First-principles data

| Compound | Symmetry | Method | Remark | Calculated E_g [eV] |
|---|---|---|---|---|
| CaPdAuBi | No. 216 | HSE06 | - | 0.00 |
| NiCuAu4 | No. 12 | r2SCAN | - | 0.00 |
| C37H28O4 | No. 82 | HSE06 | - | 4.29 |
| cristobalite-type boron phosphate | No. 82 | HSE06 | - | 9.52 |
| Cs2Y7CBr18 | No. 148 | r2SCAN+rVV10 | - | 0.00 |
| Cs3RhO3 | No. 63 | HSE06 | - | 2.42 |
| PaOCl | No. 166 | r2SCAN+rVV10 | - | 0.20 |
| Ba2TbWO6 | C2/m | r2SCAN+U | 4f levels left out | 1.03 |
| LaMnFeP2 | No. 119 | r2SCAN | - | 0.00 |
| BiFePtO6 | No. 163 | HSE06 | - | 0.37 |
| MgFe4(PO4)4 | No. 2 | r2SCAN+U | - | 0.74 |
| RbPrSe4 | No. 125 | HSE06 | 4f levels left out | 1.36 |